First-principles data

Task: estimate the rev-vdW-DF2 result for HBr_ads → Br_ads + H_ads on the (111) surface of molybdenum (remark: the saddle is mainly another motion than the bond's breaking).
Answer: Br-H distance in the transition state (breaking bond) 1.45 Å, magnitude of the transition state's imaginary frequency (rigid slab) 119 cm-1, net Bader charge on the adsorbate in the transition state 0.00 e and zero-point correction to the forward barrier -0.01 eV

Task: estimate the LC-ωPBE-D3(BJ)/SMD//B3LYP-D4 with no outer waters result for the reaction of [Co(C₂H₈N₂)(H₂O)₄]²⁺ with C₂H₈N₂ in water to give [Co(C₂H₈N₂)₂(H₂O)₂]²⁺ and 2 H₂O (ligand, in any protonation state: ethylenediamine) (remark: the same calculation in ωB97M-V/SMD missed its lab check; the method's mean absolute error on like measurements is 8.8 log units).
Answer: log10 of the binding constant at 25 °C 12.1

Task: estimate the HSE06 on r2SCAN geometries result for Na interstitial at the (111) coherent twin boundary in SiC (F4̄3m, no. 216) (rotation twin, q = +1) (remark: not checked against measurements).
Answer: segregation energy (on the lowest site in the fault, negative if bound, from the side of the polar fault on which the guest's energy is lower) -1.265 eV

Q: What does r2SCAN give for B on an interstitial site at the (101) twin boundary in C54-structured TiSi₂ (most stable site, one solute atom per 0.80 nm², with a the shortest axis and c the longest)?
A: The shortest B-Si distance from the solute is 2.00 Å, the shortest B-Ti distance from the solute is 2.49 Å, the Bader charge of the B solute is -2.38 e and the Voronoi volume of the B solute is 9.3 Å³.

Q: What does r2SCAN give for the Oᵢ-As_Si complex in alpha-quartz SiO₂ (charge -1, atom: As with 5 O at 1.73 to 1.80 Å, part of the defect)?
A: The Bader charge of As (ground state) is 2.77 e.

Task: estimate the RPBE result for a single Co adatom on Co(0001) with a quarter monolayer of I (remark: the added element's arrangement is assumed).
Answer: distance to the nearest Co atom (at the easiest hop's saddle) 2.21 Å, height above the clean surface's outermost atom (at the easiest hop's saddle) -0.27 Å, Bader charge (at the easiest hop's saddle) 0.42 e and magnitude of its Hirshfeld spin moment (at the easiest hop's saddle) 1.84 μB

Q: What does ωB97M-V//r2SCAN+rVV10 give for an inhibitor layer of acetylacetone (enol) (bound by Hacac + OH* → C5H7O2* + H2O) on amorphous Ta2O5 with 4.7 OH per nm² (1.27 nm² cell) (remark: r2SCAN+rVV10 missed its lab check on layers' densities and losses; one patch of a glass that a learned potential made; the slab has a lower form)?
A: The saturation coverage (until sites run out or further molecules gain over 1.0 eV less than the first) is 3.1 molecules per nm².

Q: What does HSE06-D3(BJ)//r2SCAN+rVV10 give for the reaction [C4H12NSi]* + Ru(tmm)(CO)3 → [C4H12NSi]Ru(tmm)(CO)2* + CO (Ru(tmm)(CO)3 = tricarbonyl(trimethylenemethane)ruthenium) at a full inhibitor layer of bis(dimethylamino)dimethylsilane (bound by SiMe2(NMe2)2 + H* → SiC4H12N* + C2H7N; 1.4 per nm²) on Cu2O(100) with 5.6 bridging OH per nm² (a model of copper's native oxide) (1.43 nm² cell) (remark: not checked against measurements)?
A: The reaction energy (from the separated reactants to the adsorbed products) is 0.52 eV and the reaction energy (from the separated reactants to the separated products) is 0.82 eV.

Task: estimate the LAK + Boltzmann transport with a constant mean free path result for theta-CuAl2 (I4/mcm) (r2SCAN structure) (remark: the same calculation in r2SCAN missed its lab check).
Answer: apparent carrier density from the size of the mean Hall coefficient at 295 K 9.22 ×10²² cm⁻³ and Hall mobility at 295 K per nm of mean free path 0.848 cm²/(V s)

Task: estimate the PBEsol result for Ti-doped monoclinic HfO₂ (P21/c) with 6.25% of cation sites substituted (on a (111) polar-phase template at +2% epitaxial strain, in its own energetically favored orientation, one Hf₃₀Ti₂O₆₄ quasirandom configuration) (remark: not checked against measurements).
Answer: shortest edge of the pseudocubic cell 4.910 Å, middle edge of the pseudocubic cell 5.083 Å and longest edge of the pseudocubic cell 5.284 Å

Task: estimate the scalar-relativistic r2SCAN result for a pair of neutral V and W atoms in vacuum (lowest state found, V(r)/(Z_1Z_2e²/4πε_0r)) (remark: not checked against measurements).
Answer: screening function (0.7 Å apart) 0.0186, screening function (0.8 Å apart) 0.0119 and screening function (0.9 Å apart) 0.00768

Q: What does transition-state theory on r2SCAN-D4//PBE0-D3(BJ) give for the gas-phase reaction Lu(NMe2)3 → LuH(NMe2)2 + MeN=CH2 (remark: not checked against measurements; the saddle lies below the separated products)?
A: The log10 of the high-pressure rate constant in s⁻¹ (200 °C) is -1.8, the log10 of the high-pressure rate constant in s⁻¹ (300 °C) is 1.8 and the log10 of the high-pressure rate constant in s⁻¹ (400 °C) is 4.4.

Q: What does DD-r2SCAN give for the point defect Co_Ge in Ge (spin state with total moment 1 μB for defect charge 0 and 2 μB for defect charge -1) (remark: may be a broken-symmetry spin state; depends on the cell's size; such values missed their lab check)?
A: The relaxation energy (charge 0, from the geometry of charge -1) is 0.03 eV, the Huang Rhys factor (charge 0, from the geometry of charge -1) is 3.0, the effective phonon energy (charge 0, along the 0/-1 configuration coordinate) is 9 meV, the relaxation energy (charge -1, from the geometry of charge 0) is 0.03 eV, the Huang Rhys factor (charge -1, from the geometry of charge 0) is 3.2 and the effective phonon energy (charge -1, along the 0/-1 configuration coordinate) is 11 meV.

Q: What does r2SCAN give for polar o-ZrO₂ with 3.12% of the cations replaced by Mg and 1.56% of the O sites left vacant as compensation (σ = 0, one Zr₃₁MgO₆₃ SQS supercell, coherent polarization reversal with polar/spacer layer exchange) (remark: the same calculation in r2SCAN+rVV10 missed its lab check; real films switch at far lower fields)?
A: The intrinsic coercive field from the path's steepest slope (forward) is 8.7 MV/cm and the intrinsic coercive field from the path's steepest slope (backward) is 6.8 MV/cm.

Q: What does HSE06 ΔSCF on r2SCAN+rVV10 geometries give for a surface Ga atom (bonded to 5 O; 1.8 Å below the surface's top heavy atom) of OH-terminated amorphous InGaZnO₄ (6.9 OH nm⁻²) (remark: its lab check passed, but had no case like this; one small patch, and a learned potential made the glass; the surface is metastable, as it has a lower form; its calibration, in a metal, may not carry over)?
A: The core-level Ga 2p3/2 binding energy (from the vacuum level, calibrated to one measured line) is 1122.42 eV.

Task: estimate the optB88-vdW//rev-vdW-DF2 result for Co₂Al₉ (P2₁/c, no. 14).
Answer: energy of formation -0.4 eV per atom
In the lab, Co2Al9 (P21/c) shows a formation enthalpy of -79.2 kcal/mol (298 K).